| Crystal | Space group | Case | Method | Calculated minimum vertical band gap [eV] |
|---|---|---|---|---|
| (100)-oriented GaB2P3 surface | Imm2 | 10.1 Å slab | GGA-PBEsol | 0.897 |